Compound & Symmetry & Method & Remark & Formation energy [eV/atom] \\
\hline
TaNbSb$_{2}$O$_{10}$ & Amm2 & HSE06 & - & -1.97 \\
ZrPdSi & P-6m2 & PET-OMAD-S (machine-learned potential) & - & -0.94 \\
TaW$_{2}$Mo & Pm & HSE06 & - & -0.09 \\
Ti4Pt4Sn3Si & Amm2 & r2SCAN & - & -0.96 \\
In$_{3}$GaP$_{3}$As & R3m & PBEsol & - & -0.22 \\
Ca$_{3}$ZnO & Pm-3m & r2SCAN & - & -1.33 \\
K2Pt3Se4 & Fmmm & LDA & doubtful: it relaxed to a cell whose proportions differ from the given one's by over 8% & -0.63 \\
Ga$_{2}$B$_{2}$AsBi$_{3}$ & C2 & PBEsol & - & 0.36 \\